optB86b-vdW run on Bi3S3Se in P21/m, no. 11 finished: density of states within about 0.4 eV of the Fermi energy = 0.285 states/eV per atom
BEEF-vdW run on Al2GaY in P4/mmm, no. 123, neutral Ga-site vacancy, supercell of 32 atoms finished: density of states within about 0.4 eV of the Fermi energy = 0.385 states/eV per atom
M06-SX run on Bi2OSr4 in I4/mmm, no. 139 finished: calculated band gap = 1.42 eV
DFT-LDA run on GaS in C2/m finished: orientationally averaged effective hole mass (harmonic average) = 0.660 m₀
DFT (r2SCAN) run on Al3Co2Rh in P4/mmm, no. 123, (110) facet, film 6.1 angstroms in thickness (remark: doubtful) finished: γ_surf = 2.21 J/m^2
SCAN+rVV10 run on AgRh2Zr2 in P4/mbm, no. 127, (100) facet, film 3.7 angstroms in thickness (remark: doubtful: it includes the strain energy of another functional's geometry) finished: γ_surf = 2.13 J/m^2
hybrid DFT (HSE06) run on Cd2GaLiSe4 in I-4, no. 82, Na substitutional on Li, 1 in every 4 substituted finished: calculated largest gap near EF = 2.129 eV, calculated highest occupied to lowest unoccupied eigenvalue gap = 2.129 eV
DFT (r2SCAN) run on C3GeSi4 in Pmn21, no. 31, neutral Si-site vacancy (next to 3 C and 1 Ge), supercell of 32 atoms finished: density of states within about 0.4 eV of the Fermi energy = 0.098 states/eV per atom